DFT results

* MgSiO3 (space group C2/m): DFT (LDA) directionally averaged hole effective mass (harmonic mean) 2.720 m0
* CaH₆OsSr (space group #216): DFT-PBEsol (remark: doubtful) directionally averaged hole effective mass (harmonic mean) 6.541 m0
* molybdenum trioxide-II, two-dimensional structure, 2 monolayers: rev-vdW-DF2 directionally averaged hole effective mass (harmonic mean) 1.196 m0
* Al₅InO₁₂W (space group #1): DFT-PBE (remark: doubtful) directionally averaged hole effective mass (harmonic mean) 3.339 m0